DFT results

Sn3PtS8 (R-3m)
functional: DFT-PBE
formation energy per atom: -0.4 eV per atom